Simulation summary

1. rhombohedral CdRhF<sub>6</sub> (space group R-3, rhombohedral), neutral vacant Rh site, 32-atom cell, chemical potentials of the pure elements: r2SCAN+rVV10 formation energy 11.48 eV
2. InAlN2 (space group Pmn21), neutral N vacancy (site 2 of 4), 32-atom cell, from the pure elements: PET-OMat-S (machine-learned potential) formation energy 1.58 eV
3. orthorhombic Nb<sub>8</sub>RuAl<sub>3</sub>C<sub>4</sub> (space group Imm2, orthorhombic), neutral vacant C site (site 2 of 2), 32-atom cell, chemical potentials of the pure elements: rMS-RPBEl (remark: doubtful: it includes the strain energy of another functional's geometry) formation energy 2.60 eV
4. triclinic In<sub>5</sub>GaAs<sub>2</sub>Sb<sub>4</sub> (space group P1, triclinic), neutral antisite Ga on the Sb sublattice (site 4 of 4), 36-atom cell, chemical potentials of the pure elements: PET-MAD-S 1.6 (machine-learned potential) formation energy 1.26 eV
5. tetragonal ScGa<sub>2</sub>AlN<sub>4</sub> (space group P-4m2, tetragonal), neutral vacant Sc site, 32-atom cell, chemical potentials of the pure elements: AM05 (remark: doubtful: it includes the strain energy of another functional's geometry) formation energy 8.92 eV
6. tetragonal Pd<sub>9</sub>AgZn<sub>2</sub> (space group P4/mmm, tetragonal), neutral vacant Pd site (site 2 of 4), 48-atom cell, chemical potentials of the pure elements: MACE-MPA-0 (machine-learned potential) formation energy 1.13 eV
7. cubic Ca<sub>3</sub>Ni<sub>4</sub>Sn<sub>4</sub> (space group I-43m, cubic), neutral antisite Ca on the Sn sublattice, 33-atom cell, chemical potentials of the pure elements: DFT (PBEsol) formation energy 1.50 eV
8. monoclinic Al$_4$Fe$_8$U (space group C2/m), neutral Fe vacancy (VFe) (site 1 of 2), vs. pure elements, 26 atoms/cell: r2SCAN meta-GGA (remark: doubtful: it includes the strain energy of another functional's geometry) formation energy 2.02 eV
9. monoclinic Cd<sub>2</sub>ZnSSe<sub>2</sub> (space group Pm, monoclinic), neutral Zn self-interstitial, 48-atom cell, chemical potentials of the pure elements: r2SCAN meta-GGA formation energy 2.29 eV
10. LiSrCuF6 (space group P312), neutral He interstitial, 27-atom cell, from the pure elements: r2SCAN+rVV10 formation energy 0.32 eV
11. HfTa5C6 (space group P-3m1), neutral Ta-on-Hf antisite, 48-atom cell, from the pure elements: r2SCAN+SOC (remark: doubtful: it includes the strain energy of another functional's geometry) formation energy 0.94 eV
12. monoclinic Sn<sub>2</sub>OF<sub>2</sub> (space group C2/m, monoclinic), neutral vacant Sn site (3-fold site), 30-atom cell, chemical potentials of the pure elements: rVV10 formation energy 3.48 eV
13. monoclinic MgBi<sub>2</sub> (space group C2/m, monoclinic), neutral vacant Bi site (12-fold site), in the bismuth-rich limit, using a cell of 36 atoms: HSE06 hybrid DFT (remark: doubtful: it includes the strain energy of another functional's geometry) formation energy 0.21 eV
14. In2Al2AsSb3 (space group P-4m2), neutral Al vacancy, 32-atom cell, from the pure elements: r2SCAN meta-GGA formation energy 3.03 eV
15. Ni2AgAl3 (space group P3m1), neutral Ni vacancy (6-fold site), 24-atom cell, from the pure elements: SevenNet-l3i5 (machine-learned potential) formation energy 1.13 eV
16. hexagonal BaPdTe (space group P-6m2, hexagonal), neutral vacant Te site (site 2 of 2), 36-atom cell, chemical potentials of the pure elements: DFT (PBEsol) formation energy 4.05 eV